{"formula": "IrPtTe6", "sg": "R-3", "case": "(10-10) surface, 9.4 Å film", "xc": "r²SCAN", "E_vac − EF [eV]": 4.84}
{"formula": "W2SeTe3", "sg": "P2/m", "case": "sheet, 1 layer", "xc": "r²SCAN", "remark": "doubtful", "ionization potential (IP) [eV]": 5.06}
{"formula": "Zr₈C₃N₂", "sg": "C2/m, #12", "case": "neutral carbon vacancy defect (v_C) (site 1 of 2), supercell size: 26 atoms", "xc": "r²SCAN", "density of states within about 0.4 eV of the Fermi energy [states/eV per atom]": 0.507}
{"formula": "Al₂SbBi", "case": "(110)-oriented slab, around 9 Å in thickness", "xc": "LDA", "ionization potential (IP) [eV]": 4.81}
{"formula": "hafnium lead carbide (Hf₂PbC)", "sg": "P6₃/mmc, #194", "case": "(112̄0) surface plane, 5.0-Å-thick slab", "xc": "PBEsol", "E_vac − EF [eV]": 3.52}
{"formula": "silver metaborate (AgBO₂)", "sg": "I4̄2d, #122", "case": "phosphorus replacing oxygen (P_O), substitution level 1/16", "xc": "r2SCAN+D3(BJ)", "net magnetic moment of the simulation cell (spin only) [Bohr magnetons]": 0.981, "maximum site-projected spin moment [Bohr magnetons]": 0.147}
{"formula": "Ru₅Pt₇", "sg": "Cm, #8", "case": "neutral platinum vacancy defect (v_Pt) (site 1 of 7), supercell size: 36 atoms", "xc": "r²SCAN", "density of states within about 0.4 eV of the Fermi energy [states/eV per atom]": 0.983}
{"formula": "Cu₂Ag₄Au₂Al", "sg": "Cm, #8", "xc": "EAM (force field)", "Hill-averaged shear modulus GH [GPa]": 38.02, "polycrystalline Young's modulus (Hill) [GPa]": 104.1, "highest Γ-point phonon frequency of the simulation cell [cm⁻¹]": 249.4, "energy relative to the composition-weighted average of Ag₄Au₄Al and Cu₄Ag₄Al in their Cm forms [meV atom⁻¹]": -23.74, "Poisson's ratio (Voigt–Reuss–Hill average)": 0.369, "longitudinal acoustic velocity (polycrystalline average) [km/s]": 4.011}
{"formula": "Sn3GeO8", "sg": "Immm", "xc": "r²SCAN", "enthalpy of formation [eV atom⁻¹]": -1.86}
{"formula": "Zr₂Ni₂Sb", "sg": "P4/mbm, #127", "case": "(100) surface plane, 10.2-Å-thick slab", "xc": "HSE06", "density of states within about 0.2 eV of the Fermi energy [states/eV per atom]": 0.441}
{"formula": "barium chromate(V) (Ba₃Cr₂O₈)", "sg": "R3̄m, #166", "case": "tungsten replacing chromium (W_Cr), substitution level 1/4", "xc": "LDA", "remark": "doubtful: it includes the strain energy of another functional's geometry", "substitutional energy [eV]": -0.07}
{"formula": "Ag2HgI4", "sg": "I-42m", "xc": "LDA", "remark": "doubtful: it includes the strain energy of another functional's geometry", "enthalpy of formation [eV atom⁻¹]": -0.45}
{"formula": "TaCoCuAl", "sg": "P4mm, #99", "case": "iron replacing cobalt (Fe_Co), substitution level 1/8", "xc": "PBEsol", "substitutional energy [eV]": 0.24}
{"formula": "zinc(II) oxide (ZnO)", "sg": "P3m1, #156", "case": "neutral oxygen vacancy defect (v_O) (site 1 of 6), supercell size: 36 atoms", "xc": "r²SCAN", "computed largest gap near EF [eV]": 1.462, "computed occupied-unoccupied gap [eV]": 1.462, "expt.": "undoped ZnO (P63mc): band gap = 3.3 eV (298 K)"}
{"formula": "BiSb₅Te₉", "sg": "P3m1, #156", "case": "neutral tellurium vacancy defect (v_Te) (site 1 of 9), supercell size: 45 atoms", "xc": "SCAN", "computed occupied-unoccupied gap [eV]": 0.142}
{"formula": "Fe4CoPt3", "sg": "C2/m", "case": "Ag substituting for Pt (next to 4 Co and 8 Fe), 1 in 12", "xc": "r2SCAN+rVV10", "remark": "doubtful: the cells may differ in a second way, such as a distortion that only some of them made, so their differences needn't come from the stated change", "density of states within about 0.4 eV of the Fermi energy [states/eV per atom]": 0.569, "degree of spin polarisation around EF [%]": -56.06, "net magnetic moment of the simulation cell (spin only) [Bohr magnetons]": 60.82, "maximum site-projected spin moment [Bohr magnetons]": 3.268}